Hole transport in CdGa4As4S [R3m] was studied in HSE06+SOC, where its highest power factor over relaxation time (300 K) equals 3.7 ×10¹⁰ W/(m K² s), its highest power factor over relaxation time (600 K) equals 13 ×10¹⁰ W/(m K² s) and its highest power factor over relaxation time (900 K) equals 25 ×10¹⁰ W/(m K² s).